A freestanding sheet of SnHgSe2 (two layers, parallel, Se over Sn) was studied in HSE06+D3(BJ), where its computed band gap equals 0.21 eV.

Within hybrid DFT (HSE06), Zr2Mn2Co2SnPb [Pmn2_1] (2 + 2 superlattice) (remark: doubtful: the cells may be in different spin or electronic states, so their differences needn't come from the stated change) is found to have a computed band gap of 0.00 eV.

Within r2SCANh, ordered Ga0.5Al0.25In0.25P0.25As0.75 [Pm] (1 + 1 superlattice) is found to have a computed band gap of 1.56 eV.

Within DFT (r2SCAN), CrRu2Ga2 [I4/mmm] is found to have a computed band gap of 0.00 eV.